Computed values

[r²SCAN] Ga2Cu2HfY (space group P-6m2): CIELAB lightness L* = 73, a* (CIELAB colour) = 2, CIELAB b* (+ yellow, − blue) = 6, CIELAB chroma = 6
[r²SCAN] BaSrGe3 (space group Cmmm): CIELAB lightness L* = 67, a* (CIELAB colour) = 2, CIELAB b* (+ yellow, − blue) = 0.00, CIELAB chroma = 2
[r²SCAN] Co5RhIr4 (space group P-1): Fermi-level density of states g(EF) in the presence of SOC = 0.81 per eV per atom, cohesive energy with SOC = 5.34 eV/atom
[r²SCAN] Ta2Nb5Ga (space group I4/mmm): principal EFG component Vzz at the Ta site = 9.61 ×10²¹ V/m², asymmetry parameter η of the Ta EFG tensor = 0.00, magnitude of CQ(Ta) = 737 MHz, highest ν_NQR(Ta) = 158 MHz, principal EFG component Vzz at the Ga site = 1.19 ×10²¹ V/m², asymmetry parameter η of the Ga EFG tensor = 0.00
[r2SCAN+rVV10] Sn4SbSe7 (space group Cm): Sn 5s electron count per atom (filled states) = 1.7, EF-referenced center of mass of the occupied Sn 5s partial DOS = -6.59 eV, Sn 5p electron count per atom (filled states) = 1.9, Sb 5s electron count per atom (filled states) = 1.9, EF-referenced center of mass of the occupied Sb 5s partial DOS = -8.95 eV, Sb 5p electron count per atom (filled states) = 2.5
[r2SCAN+rVV10 shifted to the HSE06 gap] C12H17PS (space group P1): index of refraction at 589 nm along a principal axis tilted 41° from a = 1.69, 589 nm refractive index along an indicatrix axis inclined at 51° to b = 1.79, refractive index at 27° from [001] at a wavelength of 589 nm = 1.82
[r²SCAN] Rh8InSb2 (space group Immm): spectral width of the hyperbolic regime = 0.00 eV, mean ε2 over 800–2500 nm (interband only, no Drude term) = 67
[r²SCAN] Rb3KRh2O6 (space group C2/m): E_f = -1.17 eV/atom
[r2SCAN+rVV10] C11H11CaNO7 (space group P-1): conduction-band effective mass at 11° to the b direction = 3.4 m0, me* (18° from [001]) = 5.6 m0, effective mass of conduction electrons along a direction inclined 12° to the reciprocal lattice vector a* = 10 m0
[r²SCAN] Sn2Hf4CN (space group P-3m1): reflectance trough wavelength = 550 nm, dip reflectance = 48 %
[r²SCAN] Sn6Mg6Sr (space group Immm): optical absorption per unit volume of a small spherical particle in water between 400 and 700 nm = 11 μm²/μm³, optical absorption per unit volume of a small spherical particle in water between 700 and 1350 nm = 3.7 μm²/μm³
[r²SCAN] ZrNiRhSi2 (space group I-4m2): average QTAIM charge of Zr = 1.68 e, average QTAIM charge of Ni = -0.34 e, average QTAIM charge of Rh = -1.33 e, average QTAIM charge of Si = 0.00 e
[r²SCAN] GaIrCoMg (space group F-43m): Co 3d electron count per atom (filled states) = 7.9, EF-referenced center of mass of the occupied Co 3d partial DOS = -1.75 eV, Ir 5d electron count per atom (filled states) = 8.4, EF-referenced center of mass of the occupied Ir 5d partial DOS = -2.70 eV, Ga 4s electron count per atom (filled states) = 1.3, EF-referenced center of mass of the occupied Ga 4s partial DOS = -7.52 eV
[r²SCAN] Pt2GdSi2 (space group P4/nmm): real relative permittivity (n² − k²) at 633 nm = -1.8, imaginary permittivity ε″ at 633 nm = 13
[r²SCAN] Ga4CuPdMg2 (space group Amm2): Ga 4p electron count per atom (filled states) = 2.6, EF-referenced center of mass of the occupied Ga 4p partial DOS = -3.55 eV
[r²SCAN] Zr2MoCu (space group Fm-3m): imaginary part of the interband dielectric function at 3 eV = 17, imaginary part of the interband dielectric function at 5 eV = 7.9
[r²SCAN] Ga5Ni2Ba (space group Immm) (remark: metallic, and in good metals electrons carry most of the heat): bulk-to-shear modulus ratio = 1.43, vl = 4.41 km s⁻¹, transverse speed of sound = 2.65 km s⁻¹, average sound velocity = 2.94 km s⁻¹, Debye temperature = 333 K, κph,min = 0.78 W/m-K
[r2SCAN+rVV10] Bi5La6Se (space group C2/m): shear modulus = 32.0 GPa, Young's modulus = 80.6 GPa, Poisson's ratio σ = 0.26, ρ_calc = 7.74 g/cm^3, K = 56.0 GPa, universal elastic anisotropy (AU) = 1.6
[r2SCAN+rVV10] C4H10Cl3N2O2U (space group P-1): N 2p electron count per atom (filled states) = 3.5, DOS-weighted average of E − E_VBM over occupied N 2p states = -6.17 eV, H 1s electron count per atom (filled states) = 0.5, DOS-weighted average of E − E_VBM over occupied H 1s states = -8.68 eV, U 6d electron count per atom (filled states) = 1.3, DOS-weighted average of E − E_VBM over occupied U 6d states = -5.95 eV
[r²SCAN] ZrCuRbS3 (space group Cmcm): ΔE(VB1–VB2) = 0.29 eV
[r2SCAN+rVV10 shifted to the HSE06 gap] MgCs2GeTe4 (space group I-42m): theoretical excess of the optical onset over the energy gap = 0.71 eV, photon energy at which the direct absorption coefficient reaches 10 μm⁻¹ = 2.60 eV, linear absorption coefficient (direct transitions, 589 nm) = 0.043 per μm, ideal PCE at 0.5 μm absorber thickness (direct transitions only) = 10.8 %
[r²SCAN] Ga3Co2Mn (space group P4/mmm): volume scaling exponent of the magnetic moment = 2.84, K = 128 GPa
[HSE06] OsBa2RbO5 (space group Immm): theoretical smallest direct band-gap energy Eg,dir = 2.59 eV
[r2SCAN+U] Na4LiV3O8 (space group C2/m): hole effective mass mh* at 6° from [100] = 1.7 m0, hole effective mass along b = 4.6 m0, hole effective mass at 6° from the c* axis = 9.4 m0
[r²SCAN] Ca3MoN3 (space group P63/m): C11 = 68.2 GPa, C12 = 40.6 GPa, C13 = 29.1 GPa, C33 = 135 GPa, C44 = 43.3 GPa
[HSE06] C16H26Co2O4P2 (space group P-1): theoretical energy band gap = 4.19 eV
[r²SCAN] Tl2CsAsO4 (space group Imm2): theoretical lowest direct bandgap including spin-orbit interaction = 3.00 eV
[r2SCAN+rVV10] Cr2Tl3SbSe6 (space group C2/m), Mössbauer signal from 121Sb nuclei: Sb Mössbauer isomer shift with respect to InSb = -7.02 mm/s, signed quadrupole coupling constant (QCC) of Sb = 0.73 mm/s, principal EFG component Vzz at the Sb site = -1.67 ×10²¹ V/m², asymmetry parameter η of the Sb EFG tensor = 0.42
[r²SCAN] Rh2PdSe4 (space group C2/m): optical absorption per unit volume of a small spherical particle in water between 400 and 700 nm = 19 μm²/μm³, optical absorption per unit volume of a small spherical particle in water between 700 and 1350 nm = 6.0 μm²/μm³
[r²SCAN] ordered Hf0.5Zr0.5Fe (space group Fm-3m): bulk modulus B = 139 GPa
[r²SCAN] Heusler InAg2Y: real relative permittivity (n² − k²) at 633 nm = -0.50, imaginary permittivity ε″ at 633 nm = 24
[r2SCAN+rVV10] In2PbI2Cl2 (space group C2/m): hole density-of-states effective mass = 2.2 m0, hole effective density of states (Nv) at 300 K = 8.3e+19 per cm³, ΔE(VB1–VB2) = 0.85 eV